{"formula": "ZrBrCl", "sg": "P4/nmm, No. 129", "xc": "BLYP", "remark": "doubtful", "DOS within ~0.4 eV of EF [states/eV per atom]": 1.331}
{"formula": "TiTa2Co9", "sg": "Cmmm, No. 65", "xc": "PBE", "DOS within ~0.4 eV of EF [states/eV per atom]": 1.192}
{"formula": "As2Se2S", "case": "ultrathin sheet", "xc": "PBE", "CBM depth below vacuum [eV]": 3.73}
{"formula": "Ag2In(11-20)", "sg": "R-3m, No. 166", "case": "4.7 Å slab", "xc": "r2SCAN", "remark": "doubtful: it includes the strain energy of another functional's geometry", "surface energy γ [J m-2]": 0.75}
{"formula": "TaWS2Se2", "sg": "P-6m2, No. 187", "case": "V_Se (q = 0) defect, 24-atom simulation cell", "xc": "r2SCAN+D3(BJ)", "average nearest-neighbor outward relaxation at the defect site [Å]": -0.076, "displacement d_max of the most displaced host atom [Å]": 0.089}
{"formula": "Na8Tl2Cl3F5Br2", "sg": "Pm, No. 6", "xc": "LDA", "remark": "doubtful: it includes the strain energy of another functional's geometry", "mixing energy relative to Na4TlCl4Br and Na4TlF4Br in the R-3m structure [meV per atom]": 27.84}
{"formula": "SnGeO4(100)", "sg": "Cmmm, No. 65", "case": "12.9 Å slab", "xc": "SCAN", "E_vac − E_VBM [eV]": 8.35}
{"formula": "3C-SiC", "sg": "F-43m", "case": "(110) surface, 18.6 Å film, hydrogen-capped", "xc": "rSCAN", "remark": "doubtful: it includes the strain energy of another functional's geometry", "surface energy referenced to the bulk and molecular H2 [J m-2]": -0.109}
{"formula": "Cd3Hg2ZnTe6", "sg": "P3m1, No. 156", "xc": "PBE", "calculated energy gap between occupied and unoccupied states [eV]": 0.021}
{"formula": "Al4As3P", "sg": "P-43m, No. 215", "xc": "PBEsol", "formation energy per atom [eV/atom]": -0.46}
{"formula": "2H-SnS2", "sg": "P-3m1, No. 164", "case": "ultrathin sheet, 4 layers thick", "xc": "HSE06@PBE", "CBM depth below vacuum [eV]": 4.98, "expt.": "SnS2 (P-3m1): electron affinity 4.16 eV (single crystal, 300 K, slight surface contamination, possible band bending, XPS and IPES)"}
{"formula": "Mo2Co(101)", "sg": "I4/mcm, No. 140", "case": "5.5 Å slab", "xc": "PBEsol", "DOS within ~0.2 eV of EF [states/eV per atom]": 1.379}
{"formula": "MoO3-II", "sg": "P21/m, No. 11", "case": "ultrathin sheet, 1-layer slab", "xc": "vdW-DF2", "electron band mass [m0]": 0.64}
{"formula": "tetragonal perovskite PbTiO3", "case": "N_O defect (1-fold site), 8.33% N substitution", "xc": "PBEsol+U", "remark": "doubtful", "net spin magnetisation per cell [μB]": 0.126, "maximum atom-resolved spin moment [μB]": 0.048}
{"formula": "HfZrN2(110)", "sg": "P4/mmm, No. 123", "case": "4.6 Å slab", "xc": "PBEsol", "remark": "doubtful: it includes the strain energy of another functional's geometry", "surface energy γ [J m-2]": 1.76}
{"formula": "MgSn3Ge2Si2N8", "sg": "P1, No. 1", "xc": "PBE", "mean bond length at the Sn site for 4-fold coordination [Å]": 2.430}
{"formula": "Y3InO6", "sg": "Pc, No. 7", "xc": "PBEsol", "arithmetic mean of the Voigt and Reuss shear moduli [GPa]": 63.66, "polycrystalline Young's modulus (Hill) [GPa]": 168.2, "highest Gamma-point phonon wavenumber of the calculated cell [cm⁻¹]": 568.8, "mixing energy relative to In2O3 and Y2O3 in the Pbcn structure [meV per atom]": 11.77, "VRH Poisson's ratio": 0.321, "vL (polycrystal) [km/s]": 6.402}
{"formula": "Li3Au", "sg": "Fm-3m, No. 225", "case": "Li_Au (q = 0) defect, 32-atom simulation cell", "xc": "PBEsol", "average nearest-neighbor outward relaxation at the defect site [Å]": 0.100, "displacement d_max of the most displaced host atom [Å]": 0.100}
{"formula": "NaAgSc2Te2Se2", "sg": "P4/mmm, No. 123", "xc": "PET-MAD-S 1.6 (machine-learned potential)", "formation energy per atom [eV/atom]": -1.19}
{"formula": "Al5P2As2Sb(010)", "sg": "Imm2, No. 44", "case": "8.1 Å slab", "xc": "PBEsol", "surface energy γ [J m-2]": 0.79}
{"formula": "GeSiO4", "sg": "C2221", "case": "(110) surface, 10.2 Å film", "xc": "PBE", "CBM depth below vacuum [eV]": 4.37}
{"formula": "HfSn3Si2Ge2O16", "sg": "Pmm2, No. 25", "xc": "vdW-DF-cx", "remark": "doubtful: it includes the strain energy of another functional's geometry", "formation energy per atom [eV/atom]": -2.22}
{"formula": "Ruddlesden–Popper KLaTiO4(100)", "case": "5.7 Å slab", "xc": "PBEsol", "E_vac − E_VBM [eV]": 4.28}
{"formula": "LiRh2Si2", "sg": "P4/mbm", "case": "Ge substituting for Si, 1 in 12", "xc": "r2SCAN+SOC", "remark": "doubtful: it includes the strain energy of another functional's geometry", "substitutional energy [eV]": 0.71}
{"formula": "NbWS4", "sg": "P-6m2, No. 187", "case": "vanadium atom occupying a Nb lattice site, sublattice concentration 1/4", "xc": "LDA", "DOS within ~0.4 eV of EF [states/eV per atom]": 0.375, "net spin magnetisation per cell [μB]": 0.002, "maximum atom-resolved spin moment [μB]": 0.001}
{"formula": "Ti2CuAl", "sg": "P4/mmm, No. 123", "case": "Pb_Al defect, 25% Pb substitution", "xc": "PBEsol", "unit-cell parameter a [Å]": 2.818, "unit cell dimension c [Å]": 15.36, "average distance from the dopant site to its 12 nearest neighbors [Å]": 2.911, "relative change in volume per atom [%]": 3.424}
{"formula": "BN", "sg": "F-43m, No. 216", "case": "Si_B defect, sublattice concentration 1/27", "xc": "LDA+U", "remark": "doubtful", "net spin magnetisation per cell [μB]": 0.098, "maximum atom-resolved spin moment [μB]": 0.002}
{"formula": "WAsBr", "sg": "P63mc, No. 186", "xc": "rev-vdW-DF2", "calculated band gap [eV]": 0.63}
{"formula": "fcc Ag", "case": "N_i (q = 0) defect, 27-atom simulation cell", "xc": "PBEsol", "DOS within ~0.4 eV of EF [states/eV per atom]": 0.274}
{"formula": "NbMo3N4", "sg": "P-6m2, No. 187", "case": "Zr_Nb defect, sublattice concentration 1/4", "xc": "PET-OMAD-S (machine-learned potential)", "substitutional energy [eV]": -0.46}
{"formula": "Ni(001)", "sg": "Fm-3m, No. 225", "case": "15.8 Å slab", "xc": "LDA", "DOS(EF) [states/eV per atom]": 1.894, "spin polarization near the Fermi level [%]": -82.35, "maximum atom-resolved spin moment [μB]": 0.715}
{"formula": "B20 PtAl(001)", "sg": "P213, No. 198", "case": "4.9 Å slab", "xc": "WC", "remark": "doubtful: it includes the strain energy of another functional's geometry", "surface energy γ [J m-2]": 1.69}